{"compound": "Si(001)-2×1 with H background coverage around the reaction site and one Sn atom just beneath that site", "system": "reaction Si2H6(g) → SiH3* + SiH3* (dissociative adsorption) at the two atoms of one dimer (bare Si and bare Si), 2.36 nm² supercell", "method": "RPBE//r2SCAN+rVV10", "remark": "r2SCAN+rVV10 missed its lab check on barriers", "energy barrier measured from the adsorbed state [eV]": 0.55, "ETS relative to separated reactants [eV]": 0.68, "backward reaction barrier [eV]": 2.49, "overall energy barrier (largest rise from any state to a later one) [eV]": 0.68}
{"compound": "otherwise clean Si(001)-(2×1) with one subsurface P atom directly below the reaction site", "system": "reaction BH2* → BH* + H* (decomposition of an adsorbed fragment; the group's H moves to a surface Si atom that is three or more bonds from its site, and its B atom bonds to a surface Si atom that is two bonds from its site) at the two atoms of one dimer (Si-BH2 and Si-H), 2.36 nm² supercell", "method": "HSE06-D3(BJ)//r2SCAN+rVV10", "remark": "r2SCAN+rVV10 missed its lab check on barriers; its electronic state is in doubt; the surface rearranged as it relaxed", "forward activation energy [eV]": 1.39, "backward reaction barrier [eV]": 1.09}
{"compound": "bare Cu(111)", "system": "reaction FC6H4NH2 → C6H5FN* + H* (by C-H scission), 0.88 nm² cell", "method": "r2SCAN+rVV10", "remark": "this method missed its lab check on barriers", "reaction barrier from the adsorbed state [eV]": 1.46, "ETS relative to the separated reactants [eV]": 0.28}
{"compound": "otherwise H-covered diamond(001)-2×1", "system": "reaction H(g) + CH3* → CH2* + H2(g) (abstraction by a radical) at a surface C atom, a neighbouring C bears H, 1.01 nm² cell", "method": "rev-vdW-DF2//r2SCAN+rVV10", "remark": "r2SCAN+rVV10 missed its lab check on barriers", "energy barrier measured from the adsorbed state [eV]": 0.16, "ETS relative to separated reactants [eV]": 0.05, "reverse barrier height with respect to the products in their adsorbed state [eV]": 0.46, "overall energy barrier including desorption (largest rise from any state to a later one) [eV]": 0.16}
{"compound": "Si(100)-(2×1), with one OH and one H on each dimer, and every OH on the same side of the row", "system": "reaction O-H* + O-HfCl3* → (O)2HfCl2* + HCl (later ligand exchange; following O-H* + HfCl4 → O-HfCl3* + HCl; the grafted Hf is bonded to one O and one OH of the surface), 1.18 nm² cell", "method": "ωB97M-V//r2SCAN+rVV10", "remark": "r2SCAN+rVV10 missed its lab check on barriers", "forward activation energy [eV]": 0.79, "reverse barrier height with respect to the products in their adsorbed state [eV]": 0.41, "overall energy barrier including desorption (largest rise from any state to a later one) [eV]": 0.84}
{"compound": "bare Ru(0001) surface", "system": "reaction triazole → C2H2N3* + H* (by N-H scission; triazole = 1,2,4-triazole), surface cell area 1.01 nm²", "method": "rev-vdW-DF2//r2SCAN+rVV10", "remark": "r2SCAN+rVV10 missed its lab check on barriers", "reaction barrier from the adsorbed state [eV]": 0.50, "ETS relative to the separated reactants [eV]": -0.79}
{"compound": "aminated monoclinic HfO2(001) surface carrying 3.8 μ-NH2 and 3.8 μ-OH groups per nm²", "system": "etch step *Hf + *NH2 + HF(g) + H2O(g) → *Hf-F + H2O(g) + NH3(g) (HF turning NH2 into NH3, with H2O as the proton's relay), 1.06 nm² supercell", "method": "HSE06-D3(BJ)//r2SCAN+rVV10", "remark": "not checked against measurements; the surface is metastable, as it has a lower form", "energy barrier from the adsorbed state [eV]": 0.13, "transition state energy with respect to the separated reactants [eV]": -0.91, "energy barrier of the back reaction from the adsorbed products [eV]": 1.06}
{"compound": "amorphous Si3N4 with 4.3 NH2 and 4.3 NH per nm²", "system": "reaction BuCCH → C6H9* + H* (by C-H scission, opening one of the surface's Si-N bonds; BuCCH = 1-hexyne), 1.16 nm² cell", "method": "optB88-vdW//r2SCAN+rVV10", "remark": "r2SCAN+rVV10 missed its lab check on barriers; its edge-sharing tetrahedra may be unusually reactive; one patch of a glass that a learned potential made; the slab has a lower form", "reaction barrier from the adsorbed state [eV]": 1.61, "ETS relative to the separated reactants [eV]": 0.74}
{"compound": "a-MoO3 with 4.1 OH/nm² (Mo native oxide model)", "system": "reaction H2 → H* + H*, surface cell area 1.46 nm²", "method": "HSE06-D3(BJ)//r2SCAN+rVV10", "remark": "r2SCAN+rVV10 missed its lab check on barriers; one patch of a glass that a learned potential made", "reaction barrier from the adsorbed state [eV]": 1.62, "ETS relative to the separated reactants [eV]": 1.46}
{"compound": "α-cristobalite SiO2(101) with 4.9 single silanols per nm²", "system": "reaction O-AlMe(OiPr)* + O3 → O-AlMe(OCMe2-OOOH)* (oxidant's insertion; following O-H* + AlMe2(OiPr) → O-AlMe(OiPr)* + CH4; the grafted Al is bonded to one O and one OH of the surface), 1.63 nm² cell", "method": "HSE06-D3(BJ)//r2SCAN+rVV10", "remark": "not checked against measurements; a lower path may exist; a spin crossing wasn't calculated; one determinant describes ozone poorly; the saddle covers only part of the step", "energy barrier measured from the adsorbed state [eV]": 0.60, "ETS relative to separated reactants [eV]": 0.31}
{"compound": "clean Si(001)-2×1", "system": "reaction SiH3Cl(g) → SiH2Cl* + H* (dissociative adsorption) at neighbouring atoms of two dimers in one row (bare Ge and bare Ge), 2.36 nm² cell", "method": "r2SCAN+rVV10", "remark": "this method missed its lab check on barriers; a state with two lone dangling bonds may have a lower, spin-polarized form", "energy barrier measured from the adsorbed state [eV]": 0.45, "ETS relative to separated reactants [eV]": 0.07, "backward reaction barrier [eV]": 1.62, "overall energy barrier (largest rise from any state to a later one) [eV]": 0.45}
{"compound": "clean (100) surface of TiN", "system": "reaction Ru(dmbd)(CO)3 → Ru(CO)3* + dmbd* (Ru(dmbd)(CO)3 = tricarbonyl(2,3-dimethylbutadiene)ruthenium) at a full inhibitor layer of butanethiol (bound by BuSH → C4H9S* + ½ H2; 5.6 per nm²), surface cell area 1.78 nm²", "method": "optB88-vdW//r2SCAN+rVV10", "remark": "not checked against measurements; from a constrained structure, not a true saddle; its electronic state is in doubt; the inhibitors move aside, over an unknown barrier; the reference layer relaxed to a lower form", "reaction barrier from the adsorbed state [eV]": 6.51}
{"compound": "adsorbate-free Si0.5Ge0.5(001)-(2×1) with its in-plane lattice constrained to that of Si (−2.0%)", "system": "reaction B (adatom) + Si (top layer) → B (top layer) + Si (adatom) (an adatom's exchange into the top layer), 2.36 nm² supercell", "method": "RPBE//r2SCAN+rVV10", "remark": "not checked against measurements; one random arrangement of the alloy", "forward activation energy [eV]": 0.69, "backward reaction barrier [eV]": 1.18}
{"compound": "clean (110) surface of GaAs", "system": "reaction PH3(g) → PH2* + H* (dissociative adsorption; PH2 goes to the Ga atom and H to the As atom) at two top atoms that surface each other across a trough (bare Ga and bare As), 1.35 nm² supercell", "method": "ωB97M-V//r2SCAN+rVV10", "remark": "r2SCAN+rVV10 missed its lab check on barriers", "energy barrier measured from the adsorbed state [eV]": 0.92, "ETS relative to separated reactants [eV]": 0.14, "backward reaction barrier [eV]": 0.37}
{"compound": "Y2Si2O7 in the amorphous state", "system": "reaction Si-O + H2O → Si-OH + H-O of one molecule with one Si-O bond, at one 1.57 Å bond chosen for a low-energy saddle point, where the Si under attack has 4 O neighbours and the leaving O has 1 Si and 1 Y, its other bond lying at 139° to this one", "method": "r2SCAN+rVV10", "remark": "barely checked against measurements; a learned potential made the glass; other bonds change too; probably about 0.2 eV too low, to judge by coupled cluster on molecules; the search is unsure in glasses with a metal; the highest of 2 saddles; includes the molecule's move from another atom, where it may react more easily; the attacked bond doesn't fully break; a higher saddle may lie on the way", "reaction barrier measured from the molecule's most stable state beside the bond [eV]": 1.07}
{"compound": "amorphous Al2O3 with 7.2 OH per 100 Å² of surface", "system": "reaction O-H* + SiCl4 → O-SiCl3* + HCl, surface cell area 1.11 nm²", "method": "HSE06-D3(BJ)//r2SCAN+rVV10", "remark": "r2SCAN+rVV10 missed its lab check on barriers; a higher saddle may lie on the way; includes a surface proton's move; one patch of a glass that a learned potential made; other bonds change too; the slab has a lower form", "reaction barrier from the adsorbed state [eV]": 0.21}
{"compound": "bare W(110) surface", "system": "reaction MoCl5 → MoCl5* (between the inhibitors) at a full inhibitor layer of C6H6 (bound by C6H6 → C6H5* + ½ H2; 2.7 per nm²), surface cell area 1.48 nm²", "method": "r2SCAN+rVV10", "remark": "not checked against measurements; the adsorbed precursor is ionized, so this holds only at about one per cell; the inhibitors move aside, over an unknown barrier; the top may be a constrained point on the way into the layer", "reaction barrier from the adsorbed state [eV]": 0.97}
{"compound": "H-passivated Si(001)-(2×1) with a single C atom in the closest equivalent top-layer position that has no bond to the reaction site", "system": "reaction H* + H* → H2(g) (recombinative desorption) at the two atoms of one dimer (Si-H and Si-H), 2.36 nm² supercell", "method": "RPBE//r2SCAN+rVV10", "remark": "r2SCAN+rVV10 missed its lab check on barriers", "forward activation energy [eV]": 2.51, "reverse barrier height with respect to the products in their adsorbed state [eV]": 0.65}
{"compound": "clean Si(001)-2×1, with one Sb atom just under the site", "system": "reaction SiH4(g) → SiH3* + H* (dissociative adsorption) at the two atoms of one dimer (bare Si and bare Si), 2.36 nm² cell", "method": "rev-vdW-DF2//r2SCAN+rVV10", "remark": "r2SCAN+rVV10 missed its lab check on barriers; a barrierless path may exist; its electronic state is in doubt", "energy barrier measured from the adsorbed state [eV]": 0.41, "ETS relative to separated reactants [eV]": 0.09, "backward reaction barrier [eV]": 1.88, "overall energy barrier (largest rise from any state to a later one) [eV]": 0.41}
{"compound": "HfSiO4 in the amorphous state", "system": "reaction Si-O + H2O → Si-OH + H-O of one molecule with one Si-O bond, for cleavage of one typical Si–O bond of length 1.61 Å, Si center bound to 4 O, departing O bound to 1 Si and 2 Hf, angles at O of 96° and 159° to the bond", "method": "rev-vdW-DF2 on r2SCAN+rVV10 geometries", "remark": "barely checked against measurements; a learned potential made the glass; other bonds change too; probably about 0.2 eV too low, to judge by coupled cluster on molecules; the search is unsure in glasses with a metal; includes the molecule's move from another atom, where it may react more easily; the attacked bond doesn't fully break", "reaction barrier measured from the molecule's most stable state beside the bond [eV]": 0.98}
{"compound": "Ir(111) clean surface", "system": "reaction Et* + H* → C2H6 (ligand's removal by adsorbed hydrogen; following C2H6 → Et* + H*), 1.02 nm² supercell", "method": "rev-vdW-DF2//r2SCAN+rVV10", "remark": "not checked against measurements", "forward activation energy [eV]": 0.64, "reverse barrier height with respect to the products in their adsorbed state [eV]": 0.62}
{"compound": "model native oxide of Cu: Cu2O(100), bridging OH coverage 5.6 per nm²", "system": "reaction MoOF4 → MoOF3* + F*, surface cell area 1.43 nm²", "method": "HSE06-D3(BJ)//r2SCAN+rVV10", "remark": "r2SCAN+rVV10 missed its lab check on barriers; a lower path may exist; an electron probably moves on adsorption", "reaction barrier from the adsorbed state [eV]": 1.04}
{"compound": "clean (110) surface of GaAs", "system": "reaction Bi (adatom) + As (top layer) → Bi (top layer) + As (adatom) (an adatom's exchange into the top layer), 1.35 nm² supercell", "method": "r2SCAN+rVV10", "remark": "not checked against measurements; a lower path may exist", "forward activation energy [eV]": 1.57, "backward reaction barrier [eV]": 0.72}
{"compound": "H-precovered GaN(0001), reaction site excepted", "system": "reaction GaCl(g) + NH2* → NH(GaHCl)* (insertion in a surface bond) at a surface Ga atom, 0.75 ML H coverage, H on an adjacent Ga, 1.05 nm² surface cell", "method": "rev-vdW-DF2//r2SCAN+rVV10", "remark": "not checked against measurements; the surface rearranged as it relaxed", "energy barrier measured from the adsorbed state [eV]": 2.87, "ETS relative to separated reactants [eV]": 1.19, "backward reaction barrier [eV]": 1.64}
{"compound": "hydroxylated ZrO2(-111) in the monoclinic phase, with 4.5 bridging OH/nm²", "system": "reaction Hf(MeCp)2Me(OMe) → Hf(MeCp)2(OMe)* + Me* (Hf(MeCp)2Me(OMe) = methoxo(methyl)bis(methylcyclopentadienyl)hafnium), surface cell area 1.33 nm²", "method": "r2SCAN+rVV10", "remark": "this method missed its lab check on barriers; includes a rearrangement of the surface", "reaction barrier from the adsorbed state [eV]": 1.04}
{"compound": "adsorbate-free Si0.25Ge0.75(001)-(2×1) with its in-plane lattice constrained to that of Si (−3.0%)", "system": "reaction SiH3CH3(g) → SiH2CH3* + H* (dissociative adsorption) at the two atoms of one dimer (bare Si and bare Si), 2.36 nm² supercell", "method": "RPBE//r2SCAN+rVV10", "remark": "r2SCAN+rVV10 missed its lab check on barriers; one random arrangement of the alloy", "energy barrier measured from the adsorbed state [eV]": 0.39, "ETS relative to separated reactants [eV]": 0.42, "backward reaction barrier [eV]": 1.91, "overall energy barrier (largest rise from any state to a later one) [eV]": 0.42}
{"compound": "Si0.75Ge0.25(001)-(2×1) with H background coverage around the reaction site, fully strained to Si (−1.0%)", "system": "reaction Ge2H6(g) → GeH3* + GeH3* (dissociative adsorption; GeH3 goes to the Ge atom and GeH3 to the Si atom) at the two atoms of one dimer (bare Si and bare Ge), 2.36 nm² supercell", "method": "HSE06-D3(BJ)//r2SCAN+rVV10", "remark": "r2SCAN+rVV10 missed its lab check on barriers; one random arrangement of the alloy", "energy barrier measured from the adsorbed state [eV]": 0.87, "ETS relative to separated reactants [eV]": 0.08, "overall energy barrier (largest rise from any state to a later one) [eV]": 0.87}
{"compound": "a-Si2N2O surface with 1.7 NH2 nm⁻², 3.4 OH nm⁻² and 3.4 NH nm⁻²", "system": "reaction N-H* + SiH3Cl → N-SiH3* + HCl, surface cell area 1.18 nm²", "method": "rev-vdW-DF2//r2SCAN+rVV10", "remark": "r2SCAN+rVV10 missed its lab check on barriers; its edge-sharing tetrahedra may be unusually reactive; one patch of a glass that a learned potential made; the saddle may be that of another motion; the slab has a lower form", "reaction barrier from the adsorbed state [eV]": 0.63, "ETS relative to the separated reactants [eV]": 0.24}
{"compound": "Nb2O5 in the amorphous state", "system": "reaction Nb-O + H2O → Nb-OH + H-O of one molecule with one Nb-O bond, one site selected for a low-lying transition state and product, d(Nb–O) = 1.86 Å, ∠Nb–O–Nb = 110°, attacked Nb with 5 O neighbors, leaving O with 2 Nb", "method": "r2SCAN+rVV10", "remark": "barely checked against measurements; a learned potential made the glass; other bonds change too; probably about 0.2 eV too low, to judge by coupled cluster on molecules; the search is unsure in glasses with a metal; the attacked bond doesn't fully break", "reaction barrier measured from the molecule's most stable state beside the bond [eV]": 0.72}
{"compound": "H-terminated Ge(001)-(2×1) except at the reaction site", "system": "reaction SiH3CH3(g) → SiH3* + CH3* (dissociative adsorption) at the two atoms of one dimer (bare Ge and bare Ge), 2.56 nm² supercell", "method": "r2SCAN+rVV10", "remark": "this method missed its lab check on barriers", "energy barrier measured from the adsorbed state [eV]": 1.49, "ETS relative to separated reactants [eV]": 1.00, "backward reaction barrier [eV]": 2.57, "overall energy barrier (largest rise from any state to a later one) [eV]": 1.49}
{"compound": "monolayer MoS2, with one top S in 16 missing", "system": "etch step Br2(g) → Br (held as an anion, near the surface but with no covalent bond to it) + Br (on 3 Mo) (Br2 breaking its Br-Br bond), 1.40 nm² cell", "method": "r2SCAN+rVV10", "remark": "not checked against measurements; no saddle was found", "activation energy barrier with the start of the path taken as zero [eV]": 0.00}
{"compound": "hydroxylated MgO(111), with 13.1 bridging OH per nm²", "system": "etch step *Mg + *OH + HCl(g) → *Mg-Cl + H2O(g) (HCl turning OH into H2O), 0.91 nm² cell", "method": "rev-vdW-DF2//r2SCAN+rVV10", "remark": "not checked against measurements; a barrierless path may exist; a higher saddle may lie on the way; the saddle covers only a later part of the step; the saddle may be that of another motion", "activation energy barrier with the start of the path taken as zero [eV]": 0.78, "TS energy relative to isolated reactants [eV]": -0.26, "overall energy barrier (largest increase from any state to a subsequent one, including desorption) [eV]": 0.78}